DFT results

| formula | symmetry | system | theory | quadrupole splitting (Au) [mm/s] | field gradient Vzz (Au) [×10²¹ V/m²] | field gradient's asymmetry (Au) |
|---|---|---|---|---|---|---|
| Al4AuNi | P4/mmm | Mössbauer hyperfine parameters of 197Au | DFT-r2SCAN | -1.76 | -16.6 | 0.00 |